First-principles data

| Compound | Symmetry | Case | measured | Theory | Remark | Result |
|---|---|---|---|---|---|---|
| PtAl<sub>2</sub> (platinum dialuminide) | Fm-3m | fluorine interstitial defect (F<sub>i</sub>), most stable site, F next to 2 Al and 1 Pt, F taken from HF with release of H2 | - | r2SCAN | not checked against measurements; a lower, broken-up form of the interstitial isn't counted | solution energy (without zero-point energy) 1.01 eV; solution energy (with zero-point energy) 0.95 eV |
| gas-phase dissociative electron attachment e⁻ + InH(OMe) → In(OMe) + H⁻ | - | - | - | CCSD(T)//ωB97X-D3(BJ) | not checked against measurements | thermochemical threshold energy at 0 K 0.09 eV |
| alpha-elemental magnesium | - | r2SCAN structure | - | r2SCAN | - | ballistic conductance per area (across the (0001) plane) 0.711 ×10¹⁵ S/m²; ballistic conductance per area (across the (10-10) plane) 0.686 ×10¹⁵ S/m²; ballistic conductance per area (across the (11-20) plane) 0.697 ×10¹⁵ S/m²; ballistic conductance per area (across the (10-11) plane) 0.709 ×10¹⁵ S/m² |
| MoSi<sub>2</sub> (moly disilicide) | I4/mmm | (211) surface plane, outer planes as cut: Mo/Si/Si/Mo at depths of 0.0/0.5/0.9/1.4 Å, axes: 3.2 × 3.2 × 7.9 Å | MoSi2 (I4/mmm): work function 4.73 eV | RPBE//rev-vdW-DF2 | not checked against measurements | work function 3.6 eV |
| missing O atom with F added, near the boundary of amorphous SiO<sub>2</sub> on amorphous InGaZnO<sub>4</sub> (model 2) | - | 0.4 Å into the amorphous SiO2 from interface 1 | - | HISS | one site in one model; a metastable level in HSE06; the same calculation in HSE06 missed its lab check | transition level above valence band of amorphous InGaZnO4 (0/-1) 3.37 eV |
| reaction [In(H<sub>2</sub>O)<sub>6</sub>]³⁺ + C<sub>7</sub>H<sub>3</sub>NO<sub>4</sub>²⁻ ⇌ [In(C<sub>7</sub>H<sub>3</sub>NO<sub>4</sub>)(H<sub>2</sub>O)<sub>4</sub>]⁺ + 2 H<sub>2</sub>O in aqueous solution | - | ligand, in any protonation state: dipicolinate | - | ωB97M-V/SMD//B3LYP-D4 with 12 explicit outer waters | this method missed its lab check; the method's mean absolute error on like measurements is 1.8 log units; a structure keeps a stray imaginary mode | log10 of the binding constant at 25 °C 16.3; standard Gibbs energy of reaction at 25 °C -93.2 kJ/mol |
| SiH<sub>3</sub>SiH<sub>2</sub>* → SiH<sub>3</sub>* + SiH<sub>2</sub>* on Ni-terminated δ-Ni<sub>2</sub>Si(100) (b < a < c) | - | - | - | harmonic transition-state theory on optB88-vdW//rev-vdW-DF2 | the same calculation in rev-vdW-DF2 missed its lab check on barriers; a bond is so stretched that an adsorbate may be little more than its pieces; the barrier may be too low, as DFT didn't follow the whole path | log10 of the forward rate constant in s⁻¹ (200 °C) 8.8; log10 of the forward rate constant in s⁻¹ (300 °C) 9.4; log10 of the forward rate constant in s⁻¹ (400 °C) 9.9 |
| Al<sub>2</sub>O<sub>3</sub>/Al<sub>0.25</sub>Ga<sub>0.75</sub>N(0001) | - | Al atom (bonded to 1 O at 1.81 Å and 3 N at 1.89 to 1.91 Å; 0.8 Å into the Al0.25Ga0.75N from the interface at the Ga face (0001) of Al0.25Ga0.75N) in a stack | - | HSE06 | one small model of the interface; the glass has partly ordered | intrinsic-atomic-orbital (IAO) charge of Al (ground state) 1.15 e |
| pair of neutral P and Ga atoms in vacuum | - | lowest electronic state found, classical scattering by the repulsive part of the potential, by centre-of-mass energy | - | scalar-relativistic Hartree-Fock | not checked against measurements | momentum-transfer cross section (at 100 eV) 3.16 Å²; momentum-transfer cross section (at 300 eV) 1.83 Å²; momentum-transfer cross section (at 1000 eV) 0.954 Å²; momentum-transfer cross section (at 3000 eV) 0.446 Å² |
| the aqueous cleavage of the Si-Ge bond of Si(GeH3)(OH)2-GeH3 (a cluster model of SiGe) by water (helped by H3PO4) | - | 3 further explicit waters, etchant at 1 mol/L, associative path | - | ωB97M-V/SMD//B3LYP-D4 | this method missed its lab check | electronic energy of the reactant complex relative to the separated reactants -46.3 kJ/mol; electronic energy of the first transition state relative to the separated reactants (Si-O forms) -4.8 kJ/mol; electronic energy of the first intermediate relative to the separated reactants (adduct) -5.1 kJ/mol; electronic energy of the second transition state relative to the separated reactants (Si-Ge breaks and H transfer) 21.8 kJ/mol; electronic energy of the second intermediate relative to the separated reactants (with the bond broken and a new group on the center) 6.3 kJ/mol; electronic energy of the third transition state relative to the separated reactants (2 H transfers) 29.5 kJ/mol |
| gas-phase ion-pair formation e⁻ + Ru(CO)3(thf) → Ru(CO)2(thf)⁻ + CO⁺ + e⁻ | - | thf: tetrahydrofuran | - | ωB97M-V//ωB97X-D3(BJ) | not checked against measurements | thermochemical threshold energy at 0 K 15.25 eV |
| fcc-Cu(111)/B32-LiAl(110) interface | - | listed from the bottom up, matched at 10:2 surface cells, strained by up to 1.2%, each crystal's close-packed rows turned from the last one's by 6° | - | PBEsol | the same calculation in r2SCAN missed its lab check; an idealized interface | work of adhesion (between the lower Cu and the upper LiAl) 2.46 J/m² |
| S on Se's site in free-standing monolayer 1T-ZrSe2 | - | - | - | HSE06 | a lower bound, as the guest's own compounds aren't counted; not checked against measurements | formation energy when neutral (Zr-rich, with S from α-S) -2.65 eV; formation energy when neutral (Se-rich, with S from α-S) -0.30 eV |
| Ta(HI)(NH)I<sub>2</sub> adsorbed on the N termination of epsilon-TaN(10-11) | - | - | - | rev-vdW-DF2 | some starts fell apart, so it may be short-lived | net Bader charge on the adsorbate -0.56 e; work function change on adsorption (one adsorbate per 1.12 nm²) -0.68 eV; highest harmonic wavenumber of the adsorbate 3208 cm-1 |
| gaseous AlCl(NEt2) | - | name: chloro(diethylamido)aluminium | - | binary-encounter-Bethe (BEB) theory on Hartree-Fock orbitals with an ωB97M-V threshold | not checked against measurements | electron-impact ionization rate coefficient (Maxwellian electrons, kT = 2 eV) 6.9e-16 m³/s; electron-impact ionization rate coefficient (Maxwellian electrons, kT = 3 eV) 4.5e-15 m³/s; electron-impact ionization rate coefficient (Maxwellian electrons, kT = 5 eV) 2.7e-14 m³/s; electron-impact ionization rate coefficient (Maxwellian electrons, kT = 10 eV) 1.3e-13 m³/s |
| uncovered (110) face of tungsten | - | C atom (in CO; bonded to O, and to 2 W of the surface) of reacted CoCp(CO)2 (split into C6H5CoO (on W) and CO (on W)), coverage 0.88 per nm² | - | RPBE ΔSCF on r2SCAN+rVV10 geometries | its lab check passed, but had no case like this; other products may be lower | core-level C 1s binding energy (from the Fermi level, calibrated to one measured line) 285.07 eV |